Simulation summary

## phospham [P212121, no. 19]
HSE06 results
formation energy: -0.43 eV/atom

## Bi2FeNaO6 [R3, no. 146], temperature: 300
Boltzmann equation in the hybrid HSE06 results
remark: without scattering by spins
mean lattice thermal conductivity at 300 K by the Boltzmann equation in HSE06: 2.67 W/(m K)
lattice thermal conductivity in HSE06 at 300 K in the worst direction: 2.52 W/(m K)
ratio of the lattice thermal conductivity in HSE06 at 300 K in the best direction to that in the worst: 1.09

## CuMg4Pd3 [R-3m, no. 166]
r2SCAN results
magnetic moment: 0.00 μB/atom

## ordered Mg0.25Zn0.75Se [P-43m, no. 215]
HSE06 results
magnetic moment: 0.00 μB/atom

## Br6ClNb3S [Cm, no. 8]
r²SCAN+rVV10 results
bulk modulus: 33 GPa

## pavonite (AgBi3S5)
r²SCAN+rVV10 results
formation energy: -0.40 eV/atom
experiment: formation enthalpy -323.4 kJ/mol (298 K, EMF)

## Mn3Fe2Si3 [Pn-3m], double counting: fixed, bands: r2scan, kelvin: 600, wavelength: 5000
r²SCAN+DMFT at 600 K with a fixed double counting, paramagnetic, from the conductivity under 0.5 eV results
plasma energy of the conductivity under 0.5 eV by DMFT: 2.80 eV

## SrSn2O3 [Pcca]
r²SCAN+rVV10 results
formation energy: -2.00 eV/atom

## Ca2Ga [C2/m, no. 12]
optB86b-vdW results
density: 2.62 g/cm³
energy above competing phases: 52 meV/atom
states at Fermi level: 0.76 per eV per atom

## BiSc2Se [P-6m2, no. 187]
r2SCAN results
resistivity at 300 K: 35.0 μΩ cm

## BeCu4Lu [R3m, no. 160]
r2SCAN results
volume: 13.1 Å³/atom

## ordered Mg0.25Zn0.75S [P-43m, no. 215], temperature: 300, mass of: Mg, mass: 112.4
Boltzmann equation in the hybrid HSE06, with Mg's mass set to 112.4 results
share of the lattice thermal conductivity that is tunnelling between modes at 300 K by the Boltzmann equation in HSE06, with one element's mass changed: 0.87 %
share of the heat-carrying phonons' scattering that is by four-phonon collisions at 300 K by the Boltzmann equation in HSE06, with one element's mass changed: 14.1 %
free path beyond which half of the heat is carried at 300 K by the Boltzmann equation in HSE06, with one element's mass changed: 288.7 nm
lattice thermal conductivity along a at 300 K by the Boltzmann equation in HSE06, with one element's mass changed: 21.85 W/(m K)
lattice thermal conductivity along b at 300 K by the Boltzmann equation in HSE06, with one element's mass changed: 21.85 W/(m K)
lattice thermal conductivity along c at 300 K by the Boltzmann equation in HSE06, with one element's mass changed: 21.85 W/(m K)